[r2SCAN+U] Ca2CuIrO6 [C2/m]: atomic volume = 12 Å³/atom